Simulation summary

We ran DFT (r2SCAN) on a neutral Pd interstitial in Ti4PdS8 (C2/m) (26-atom cell, from the pure elements) and found that its ΔEf is 0.04 eV.
When ZrNi₆Ge₆ (P-31m, trigonal) is calculated with DFT (LDA), the N(E) within ~0.4 eV of EF is 0.625 states/eV per atom.
We ran DFT (r2SCAN) on the (100) surface of RuIr2Cu2Al4 (I-4m2) (4.0 Å film) and found that its E_surf is 1.07 J/m².
When a F atom occupying an O lattice site (FO) in Zr₃C₂O (C2/m, monoclinic) (1 in 6) is calculated with DFT (LDA) (remark: doubtful: it includes the strain energy of another functional's geometry), the substitution energy is 1.46 eV.
When MgGa₂Te₄(101) (I-42m, tetragonal) (21.4 Å film) is calculated with DFT (PBEsol), the E_vac − E_CBM is 4.39 eV.
We ran HSEsol+SOC on alpha-RhBi₂(010) (6.8 Å film) (remark: doubtful: the gap is so narrow that the bands may be crossed or inverted) and found that its calculated electronic band gap is 0.04 eV. In experiments on bulk RhBi2 (phase not stated), the band gap is 0 eV (a metal, no gap).
We ran DFT (PBEsol) on Hf substituting for Mn in MnAl (P4/mmm) (1 in 16) and found that its substitution energy is 0.80 eV.
We ran v2-sregTM on a N atom occupying a S lattice site (NS) (next to 1 Co and 3 Ni) in FeCoNi₄S₈ (I-4m2, tetragonal) (1 in 16) and found that its N(E) within ~0.4 eV of EF is 0.533 states/eV per atom.